{"compound": "Sc2ZrN3", "space_group": "Immm", "system": "(001) surface plane, 4.8 Å film", "method": "HSE12s", "density of states N(E) averaged over approximately E_F ± 0.2 eV [states/eV per atom]": 0.271}
{"compound": "ordered LaIn0.25Ga0.75", "space_group": "R-3m", "system": "(11-20) surface plane, 8.0 Å film", "method": "PBEsol", "remark": "doubtful: the cell's symmetry or starting geometry may have kept it from a lower structure", "work function Φ [eV]": 3.30}
{"compound": "UBiTe", "space_group": "P4/nmm", "system": "(101) surface plane, 7.8 Å film", "method": "PET-OMat-S (machine-learned potential)", "E_surf [J/m²]": 0.53}
{"compound": "Mg4PtCu", "space_group": "I422", "system": "(100) surface plane, 12.8 Å film", "method": "r²SCAN", "remark": "doubtful", "density of states N(E) averaged over approximately E_F ± 0.2 eV [states/eV per atom]": 0.332}
{"compound": "ordered Hf0.75Zr0.25Se0.25Te1.75", "space_group": "Cm", "method": "rVV10", "cell volume per atom [Å^3/atom]": 30.8}
{"compound": "Ti4TaAl5", "space_group": "P4/mmm", "system": "(110) surface plane, 5.9 Å film", "method": "r2SCAN+SOC", "calculated bandgap [eV]": 0.00}
{"compound": "Cd3Zn2S5", "space_group": "Imm2", "system": "(100) surface, 5.9 Å film", "method": "HSE12s", "calculated E_g (direct) [eV]": 3.018}
{"compound": "CaPdAgSi2", "space_group": "I-4m2", "system": "(100) surface, 8.4 Å film", "method": "HSEsol", "calculated bandgap [eV]": 0.00}
{"compound": "Ca2AlF8", "space_group": "C2/m", "system": "(100) surface plane, 13.1 Å film", "method": "LDA", "density of states N(E) averaged over approximately E_F ± 0.2 eV [states/eV per atom]": 0.898}
{"compound": "Au7AgIn2Sn2", "space_group": "C2/m", "system": "Sb substitutional on Sn, 1 in 4", "method": "r2SCAN+SOC", "remark": "doubtful: it includes the strain energy of another functional's geometry", "ΔE_sub [eV]": 0.07}
{"compound": "BaMgAu2Zn", "space_group": "C2", "method": "LDA", "remark": "doubtful: it includes the strain energy of another functional's geometry", "ΔH_f [eV atom⁻¹]": -0.50}
{"compound": "CsPtF6", "system": "film with its surfaces parallel to the (11-20) planes, about 8 Å thick (on the ordered crystal's own axes)", "method": "HISS+SOC", "work function Φ [eV]": 9.19}